DFT results

compound  space group  theory  calculated minimum direct band gap [eV]
Ca6AlCr3Si6O24  #15  r2SCAN+U  3.75